HISS run on Au2Hf2In (P4_2/mnm, #136), (101) surface plane, 10.2 Å film (remark: doubtful: it includes the strain energy of another functional's geometry) finished: surface energy = 1.62 J/m²